Computed values

formula & system & method & remark & infrared intensity (per cell, field normal to the surface) [km/mol] \\
\hline
α-cristobalite SiO2(101) with 4.9 single silanols per nm² & band of the bend of OH bonded to Si (mixed with the Si-O stretch of OH bonded to Si; motion of the slab's own bonds; 5 modes per cell) at the reacting site after the step O-HfCl3* + Me2NNH2 → O-HfCl2(NHNMe2)* + HCl (earlier: HfCl4 binds at O-H and loses Cl as HCl), 1.6 nm² cell & r²SCAN+rVV10 & not checked against measurements; the product may have lower forms & 340 \\
H–Si(100)(2×1) with one Si–H bond per dimer atom & band of the skeletal bend at N bonded to two C and Hf (mixed with the skeletal bend at Hf bonded to three N and Si; the 3rd highest in wavenumber of 3 such; 2 modes per cell) at the reacting site after the step Si-H* + Hf(NEt2)4 → Si-Hf(NEt2)3* + HNEt2, 1.2 nm² cell & r²SCAN+rVV10 & not checked against measurements; the product may have lower forms & 2.9 \\